Task: estimate the GGA-PBEsol result for trigonal TaTiMo4 (P-3m1).
Answer: D(E) averaged from about 0.2 eV below to about 0.2 eV above E_F 0.727 states/eV per atom, G_Hill 78.35 GPa, polycrystalline Young's modulus (Hill) 211.6 GPa, c11 351.4 GPa, c12 168.1 GPa and c13 201.4 GPa

Task: estimate the GGA-PBEsol result for tetragonal MgTaN2 (P4/mmm).
Answer: D(E) averaged from about 0.2 eV below to about 0.2 eV above E_F 0.178 states/eV per atom, average band velocity magnitude at E_F 9.511 10⁵ m/s, orientationally averaged unscreened plasma frequency 6.823 eV, free-carrier plasma energy in the ab plane 6.956 eV, unscreened plasma frequency along c 6.549 eV and orientation-averaged ρλ product 10.78 10⁻¹⁶ Ω m²

Q: What does GGA-PBEsol give for Gd3YO (Pm-3m) (at 0.5 GPa)?
A: The D(E) averaged from about 0.2 eV below to about 0.2 eV above E_F is 1.121 states/eV per atom, the spin polarization P close to the Fermi level is -22.18 % and the maximum local spin moment is 6.885 μ_B.

Q: What does GGA-PBEsol give for rhombohedral Lu2SbTe (R3m) (on the lattice of Y2SbTe)?
A: The D(E) averaged from about 0.2 eV below to about 0.2 eV above E_F is 0.588 states/eV per atom, the average band velocity magnitude at E_F is 3.622 10⁵ m/s, the orientationally averaged unscreened plasma frequency is 2.905 eV, the free-carrier plasma energy in the ab plane is 3.348 eV, the unscreened plasma frequency along c is 1.704 eV and the orientation-averaged ρλ product is 23.12 10⁻¹⁶ Ω m².

Task: estimate the mBEEF result for tetragonal BaLaCoS4 (I4mm).
Answer: D(E) averaged from about 0.2 eV below to about 0.2 eV above E_F 0.142 states/eV per atom

Task: estimate the HSE06 result for orthorhombic Mo2PtRh (Cmmm).
Answer: D(E) averaged from about 0.2 eV below to about 0.2 eV above E_F 0.468 states/eV per atom and average band velocity magnitude at E_F 6.496 10⁵ m/s

Task: estimate the r²SCAN result for cubic LiAg2Si (Fm-3m).
Answer: D(E) averaged from about 0.2 eV below to about 0.2 eV above E_F 0.234 states/eV per atom, average band velocity magnitude at E_F 11.32 10⁵ m/s, orientationally averaged unscreened plasma frequency 7.283 eV and orientation-averaged ρλ product 10.76 10⁻¹⁶ Ω m²

Q: What does r²SCAN give for orthorhombic Ta2ZnAl (Amm2) (+2% biaxial strain in the (001) plane)?
A: The D(E) averaged from about 0.2 eV below to about 0.2 eV above E_F is 0.431 states/eV per atom, the average band velocity magnitude at E_F is 4.202 10⁵ m/s, the strain-induced change in total energy is 13.38 meV per atom and the avg. in-plane stress (+ = tension) is 6.450 GPa.